DFT results

Q: What does transition-state theory on optB88-vdW//r2SCAN+rVV10 give for the reaction O-H* + MoO2Cl2 → O-MoO2Cl* + HCl at a full inhibitor layer of (3-aminopropyl)triethoxysilane (bound by APTES + H* → SiC7H18NO2* + C2H6O; 1.4 per nm²), less one molecule per cell, on a-SiO2 with a surface OH coverage of 4.1 per nm² (A = 1.45 nm², P = 10 Pa) (remark: not checked against measurements; one patch of a glass that a learned potential made; the slab has a lower form; with estimated vibrations)?
A: The Arrhenius activation energy of the reaction from the adsorbed state (400 °C) is 1.26 eV, the log10 of the rate constant of the reaction from the adsorbed state in s⁻¹ (400 °C) is 3.8, the log10 of the reverse rate constant in s⁻¹ (400 °C) is 8.1 and the log10 of the reaction probability per collision (400 °C) is -5.5.